Calculated properties

antiperovskite MgCo3C (Pm-3m, cubic), substitutional lithium on the magnesium site (LiMg), sublattice concentration 1/8
functional: rev-vdW-DF2
remark: doubtful
net magnetic moment of the simulation cell (spin only): 9.184 μB

Al6NP4As (Pm), neutral Al vacancy (site 4 of 6), 48-atom cell
functional: PBEsol
remark: doubtful
net magnetic moment of the simulation cell (spin only): 0.256 μB
highest spin moment of any atom: 0.027 μB

tetragonal CsNiC2N2Br (I4/mmm, tetragonal), neutral nickel-on-bromine antisite defect (NiBr), cell size N_atoms = 28
functional: PBEsol
remark: doubtful: the moment doesn't fit the electron count, so bands are partly filled on this k-mesh
net magnetic moment of the simulation cell (spin only): 4.111 μB
highest spin moment of any atom: 1.375 μB

minium (Pb3O4), substitutional thallium on the lead site (TlPb) (3-fold site), sublattice concentration 1/12
functional: LDA
net magnetic moment of the simulation cell (spin only): 0.999 μB
highest spin moment of any atom: 0.229 μB

MgCd3Zn2O6 (Cm), Ni substituting for Zn (site 1 of 2), 1 in 4
functional: r2SCAN0
net magnetic moment of the simulation cell (spin only): 2 μB
highest spin moment of any atom: 1.744 μB

rhombohedral NaYSSe (R3m, rhombohedral), substitutional phosphorus on the selenium site (PSe), sublattice concentration 1/7
functional: r2SCAN
net magnetic moment of the simulation cell (spin only): 1 μB

rhombohedral Ga3Al4P4As3 (R3m, rhombohedral), substitutional sulfur on the phosphorus site (SP) (site 2 of 4), sublattice concentration 1/12
functional: HSE06
remark: doubtful
net magnetic moment of the simulation cell (spin only): 0.500 μB
highest spin moment of any atom: 0.025 μB

Mg2SiO4 (P-3m1), Pd substituting for Mg (site 1 of 2), 1 in 8
functional: LDA
net magnetic moment of the simulation cell (spin only): 1.998 μB
highest spin moment of any atom: 1.368 μB